## amorphous In-Zn mixed oxide with a molar In-to-Zn ratio of 5:1, In atom (neighbours O at 2.07, 2.17, 2.19 and 2.20 Å; H at 1.87 Å; nearest metal In at 3.04 Å; 1.87 Å from the defect) at interstitial H (charge -1; as H on metal; nearest metals In at 1.9 Å, In at 2.0 Å, Zn at 2.7 Å, In at 3.2 Å and In at 3.4 Å)
LAK ΔSCF on r2SCAN geometries results
remark: not checked against measurements; a learned potential made the glass; usually not the lowest form at this charge; without the cell's charged background, about 0.2 eV higher per unit of positive charge
core-level In 3d binding-energy shift (relative to its element's mean in the defect-free film): 0.25 eV

## monoclinic HfO2 (space group P21/c), In on Hf's site next to Ti on Hf's site, charge -1, atom: In with 7 O at 2.11 to 2.40 Å, part of the defect
r2SCAN ΔSCF results
remark: such values missed their lab check, which had only other elements
core-level In 3d binding-energy shift (relative to In on Hf's site at charge -1): 0.13 eV
initial-state part of the In 3d shift (relative to In on Hf's site at charge -1): 0.15 eV
final-state (screening) part of the In 3d shift (relative to In on Hf's site at charge -1): -0.02 eV

## amorphous In-Ga-Zn oxide (In:Ga:Zn = 2:3:1), In atom (with a share of the trapped electrons; neighbours O at 2.18, 2.20, 2.28, 2.45 and 2.45 Å; nearest metal Ga at 2.65 Å; 4.14 Å from the defect) at interstitial H (charge -1; as a hydroxyl; nearest metals Ga at 2.4 Å, Zn at 2.6 Å, In at 2.8 Å, Ga at 3.0 Å and Ga at 3.1 Å)
r2SCAN ΔSCF results
remark: not checked against measurements; a learned potential made the glass; metals trap two of the electrons, and in HSE06 such forms are almost never as stable as charge +1; includes a lasting rearrangement of the glass; without the cell's charged background, about 0.2 eV higher per unit of positive charge
core-level In 3d binding-energy shift (relative to its element's mean in the defect-free film): -0.07 eV

## amorphous In-Ga-Zn oxide (In:Ga:Zn = 5:1:3), In atom (with a share of the trapped electrons; neighbours O at 2.16, 2.29, 2.31, 2.32 and 2.43 Å; nearest metal In at 2.92 Å; 1.91 Å from the defect) at an O vacancy holding one H (charge -1; as H on metal; the missing O was bonded to 4 In; nearest metals In at 1.8 Å, In at 1.9 Å, In at 2.1 Å, In at 2.8 Å and Ga at 3.7 Å)
LAK ΔSCF on r2SCAN geometries results
remark: not checked against measurements; a learned potential made the glass; it may ionize in a larger cell; metals trap two of the electrons, and in HSE06 such forms are almost never as stable as charge +1; without the cell's charged background, about 0.2 eV higher per unit of positive charge
core-level In 3d binding-energy shift (relative to its element's mean in the defect-free film): -0.40 eV

## amorphous In-Zn oxide (In:Zn = 2:1), In atom (neighbours O at 2.05, 2.18, 2.19, 2.24 and 2.56 Å; H at 1.79 Å; nearest metal Zn at 3.02 Å; 1.79 Å from the defect) at an O vacancy holding two H (charge 0; as two H on metals; the missing O was bonded to 4 In; nearest metals In at 1.9 Å, In at 2.1 Å, In at 2.4 Å, In at 2.6 Å and In at 3.4 Å)
LAK ΔSCF on r2SCAN geometries results
remark: not checked against measurements; a learned potential made the glass
core-level In 3d binding-energy shift (relative to its element's mean in the defect-free film): -0.08 eV

## amorphous In2O3, In atom (with a share of the trapped electrons; neighbours O at 2.06, 2.13, 2.19 and 2.29 Å; nearest metal In at 2.93 Å; 2.93 Å from the defect) at interstitial H (charge -1; as a hydroxyl; nearest metals In at 2.4 Å, In at 2.6 Å, In at 2.6 Å, In at 2.9 Å and In at 2.9 Å)
r2SCAN ΔSCF results
remark: not checked against measurements; a learned potential made the glass; it may ionize in a larger cell; metals trap two of the electrons, and in HSE06 such forms are almost never as stable as charge +1; includes a lasting rearrangement of the glass; without the cell's charged background, about 0.2 eV higher per unit of positive charge
core-level In 3d binding-energy shift (relative to its element's mean in the defect-free film): -0.27 eV

## amorphous In-Zn mixed oxide with a molar In-to-Zn ratio of 1:2, metal with a share of the trapped electrons at an O vacancy holding one H (charge -1; with two electrons trapped on metals)
LAK ΔSCF on r2SCAN geometries results
remark: not checked against measurements; a learned potential made the glass; without the cell's charged background, about 0.2 eV higher per unit of positive charge; most sites may ionize in a larger cell; some sites include a lasting rearrangement of the glass; most sites are probably less stable than at charge +1
core-level In 3d binding-energy shift (relative to its element's mean in the defect-free film, mean over 21 sites where that is In): -0.48 eV
core-level In 3d binding-energy shift (relative to its element's mean in the defect-free film, lowest of 21 sites where that is In): -0.82 eV
core-level In 3d binding-energy shift (relative to its element's mean in the defect-free film, highest of 21 sites where that is In): 0.01 eV
core-level In 3d binding-energy shift (relative to its element's mean in the defect-free film, mean over the 6 sites where it's bonded to 3 O): -0.46 eV
core-level In 3d binding-energy shift (relative to its element's mean in the defect-free film, mean over the 10 sites where it's bonded to 4 O): -0.53 eV
core-level Zn 2p binding-energy shift (relative to its element's mean in the defect-free film, mean over 19 sites where that is Zn): -0.05 eV

## amorphous In-Ga mixed oxide with a molar In-to-Ga ratio of 1:2, In atom (neighbours O at 2.11, 2.19, 2.19, 2.24, 2.24, 2.38 and 2.51 Å; nearest metal Ga at 3.19 Å; 3.24 Å from the defect) at interstitial H (charge +1; as a hydroxyl; nearest metals Ga at 2.3 Å, Ga at 2.4 Å, In at 2.5 Å, Ga at 3.0 Å and In at 3.0 Å)
LAK ΔSCF on r2SCAN geometries results
remark: not checked against measurements; a learned potential made the glass; without the cell's charged background, about 0.2 eV higher per unit of positive charge
core-level In 3d binding-energy shift (relative to its element's mean in the defect-free film): 0.45 eV